Compound, Symmetry, Case, Theory, Remark, Result, measured
GeO8TiZr2, I-4, -, HSE06, -, theoretical minimum direct band gap 5.195 eV, -
MgV2O6 (magnesium metavanadate), C2/m, under biaxial strain of -1.6% in the (001) plane, HSE06, doubtful: this method may have relaxed the cell to another structure than the given one, theoretical minimum direct band gap 4.402 eV, -
N3WY, R3c, "[11-20] axis strained by -3%, remaining dimensions unchanged", HSE06, -, theoretical minimum direct band gap 2.527 eV, -
Ag2MgSnTe4, I-4, -, HSE06, -, theoretical minimum direct band gap 1.068 eV, -
GaSbTe3, P21/m, -, HLE17, -, theoretical minimum direct band gap 0.631 eV, -
AuInS2, P-4m2, -, HSEsol, -, theoretical minimum direct band gap 0.195 eV, -
CLaN2O2Y, P3m1, -, r²SCAN+rVV10, -, theoretical minimum direct band gap 4.179 eV, -
AgGa2LiS4, I-42m, -, DD-PBE0+SOC, -, theoretical minimum direct band gap 2.826 eV, -
CsCl2, I4/mmm, -1.5% uniaxial strain along [100], r²SCAN, -, theoretical minimum direct band gap 2.676 eV, -
Cd2HgSTe2, Cm, -, HSE06, -, theoretical minimum direct band gap 0.904 eV, -
AlInMgSe4, I-4, under biaxial strain of +1% in the (110) plane, HSE06, -, theoretical minimum direct band gap 2.801 eV, -
zinc-blende aluminum phosphide, -, under biaxial strain of -1% in the (110) plane, r²SCANh, -, theoretical minimum direct band gap 4.546 eV; strain-induced change in total energy 2.552 meV atom⁻¹; direction-averaged in-plane stress σ_ip (positive for tension) -1.963 GPa, "unstrained AlP (zincblende, F-43m): smallest direct gap 3.62 eV (300 K, excitonic gap, photoluminescence)"
pseudocubic Si3P4, P-43m, -0.75% biaxial strain in the (110) plane, LDA, -, theoretical minimum direct band gap 0.378 eV, -
SiTe (silicon monotelluride), Cmc21, under biaxial strain of -1% in the (010) plane, rev-vdW-DF2, -, theoretical minimum direct band gap 0.355 eV, -
BiS6Sb3, Cm, -, LDA, -, theoretical minimum direct band gap 0.241 eV, -
BiGa2P, P-4m2, lattice parameters set to Ga2PSb values, HSE06, -, theoretical minimum direct band gap 0.190 eV, -